1. hexagonal CdSe, -1.5% biaxial strain in the (11-20) plane: r²SCAN energy relative to the unstrained cell 2.971 meV/atom, mean in-plane stress, positive in tension -0.967 GPa
2. Cs2Sr2PBi [P4mm], +3% biaxial strain in the (100) plane: r²SCAN energy relative to the unstrained cell 8.927 meV/atom, mean in-plane stress, positive in tension 1.013 GPa
3. RbTcF6 [Fm-3m, no. 225], +3% biaxial strain in the (110) plane, other dimensions held: BEEF-vdW energy relative to the unstrained cell 2.126 meV/atom, mean in-plane stress, positive in tension 0.682 GPa
4. GeBiTe3 [R-3, no. 148], +1.5% uniaxial strain along [1-100]: rVV10 energy relative to the unstrained cell 0.906 meV/atom, uniaxial stress, positive in tension 0.536 GPa